Calculated properties

[AM05] PbS2 (Ibam), under +1% of biaxial strain in the (100) plane: calculated gap between filled and empty levels = 0.000 eV
[revTPSS] Ga3As2Sb (P3m1), Sn substituting for Sb, 1 in 4: calculated gap between filled and empty levels = 0.000 eV
[DFT-LDA] ZnGeP2 (P-4m2): calculated gap between filled and empty levels = 0.061 eV
[r2SCAN meta-GGA] Zn2HgS2Se (P3m1), Au substitutional on Hg (Au_Hg) (next to 1 S and 3 Se), 1 in 6 (remark: doubtful: the moment doesn't fit the electron count, so bands are partly filled on this k-mesh): calculated gap between filled and empty levels = 0.000 eV